SnGe3C2 [P3m1] by PBEsol => mean density of states in a window of roughly ±0.2 eV centred on E_F 0.150 states/eV per atom
YPdAs [#186] by TM => mean density of states in a window of roughly ±0.2 eV centred on E_F 0.215 states/eV per atom
CuPtAl2 [#47] by mBEEF => mean density of states in a window of roughly ±0.2 eV centred on E_F 0.250 states/eV per atom, avg. Fermi velocity v_F 8.735 10⁵ m/s
ZrIr2In [#47] by r2SCAN => mean density of states in a window of roughly ±0.2 eV centred on E_F 0.255 states/eV per atom, avg. Fermi velocity v_F 7.485 10⁵ m/s, free-carrier plasma energy averaged over all directions 5.081 eV, product of resistivity and electron mean free path, averaged over directions 16.20 10⁻¹⁶ Ω m²
HfZrHgIn [#139], at 15 GPa by r2SCAN+SOC => mean density of states in a window of roughly ±0.2 eV centred on E_F 0.632 states/eV per atom
CaIrSn [#129], -1.5% biaxial strain in the (001) plane by r2SCAN => mean density of states in a window of roughly ±0.2 eV centred on E_F 0.483 states/eV per atom, strain energy 5.824 meV atom⁻¹, mean biaxial stress (tension positive) -2.712 GPa
V2Ni [#69] by PBEsol+SOC => mean density of states in a window of roughly ±0.2 eV centred on E_F 1.011 states/eV per atom
NiCuAl [#63], +1.2% biaxial strain in the (010) plane by PBEsol => mean density of states in a window of roughly ±0.2 eV centred on E_F 0.299 states/eV per atom, strain energy 2.962 meV atom⁻¹, mean biaxial stress (tension positive) 3.269 GPa